Computed values

According to PBEsol on HSE06 geometries, O on N's site next to Zr on Al's site in wurtzite AlN in P63mc (charge +1, spin 1/2, about Cs symmetry, nucleus: N with 3 Al at 1.87 to 1.88 Å and 1 Zr at 2.21 Å, 2.21 Å from the atom with the most spin) has an a_iso(¹⁴N) of -2.62 MHz, an axial part b of the ¹⁴N hyperfine interaction (A∥ = a_iso + 2b) of 1.78 MHz, a ¹⁴N nuclear quadrupole coupling constant of 0.32 MHz and a net unpaired spin inside the atomic Voronoi polyhedron of 0.057 electrons.
At the DD-PBE0 on HSE06 geometries level, Si(B) in boron nitride in F-43m, No. 216 (charge 0, spin 1/2, about C3v symmetry, nucleus: N with 4 B at 1.57 Å, 2.99 Å from the atom with the most spin, mean of 3 alike) (remark: this charge is never the stable one; the cell is far too small for this state) shows an a_iso(¹⁴N) of 18.1 MHz, an axial part b of the ¹⁴N hyperfine interaction (A∥ = a_iso + 2b) of 0.03 MHz, a ¹⁴N nuclear quadrupole coupling constant of 0.23 MHz and a net unpaired spin inside the atomic Voronoi polyhedron of 0.005 electrons.
According to r²SCAN on HSE06 geometries, Ca on Ga's site next to Mg on Ga's site in wurtzite GaN in P63mc (charge -1, spin 1/2, about Cs symmetry, nucleus: N with 2 Ga at 1.93 Å, 1 Mg at 2.09 Å and 1 Ca at 2.23 Å, with the most spin) (remark: in a test radical the isotropic part was over 25% off the all-electron value) has an a_iso(¹⁴N) of 46.4 MHz and an axial part b of the ¹⁴N hyperfine interaction (A∥ = a_iso + 2b) of 34.9 MHz.